First-principles data

According to r²SCAN, ilmenite-type lithium metatantalate has a magnetic moment per atom of 0.00 Bohr magnetons per atom.

According to r²SCAN+rVV10, monoclinic CdPtO₂(OH)₂ (C2/c) has a magnetic moment per atom of 0.00 Bohr magnetons per atom.

At the r²SCAN level, HfNiH3 (Cmcm) shows a magnetic moment per atom of 0.00 Bohr magnetons per atom.

At the r²SCAN level, monoclinic Si₁₅C₁₇ (Pm) shows a magnetic moment per atom of 0.00 Bohr magnetons per atom.

According to r²SCAN, rhombohedral La₃ScO₆ (R3̄) has a magnetic moment per atom of 0.00 Bohr magnetons per atom.

According to r²SCAN+rVV10, monoclinic BaPtAuSb₂ (P2₁/m) has a magnetic moment per atom of 0.00 Bohr magnetons per atom.

At the r²SCAN level, monoclinic Ni₂AlGe (P2₁) shows a magnetic moment per atom of 0.00 Bohr magnetons per atom.

At the GGA-PBEsol level, trigonal Zr₃Si₂C₂ (P3̄m1) shows a magnetic moment per atom of 0.00 Bohr magnetons per atom.